Li₂YSbTe₂Se₂ (P2/m); PET-OMAD-S (machine-learned potential) (remark: doubtful: the cell and its end members may not have kept one structure); mixing energy relative to Li₂YSbTe₄ and Li₂YSbSe₄ in the P2/m structure: 42.72 meV/atom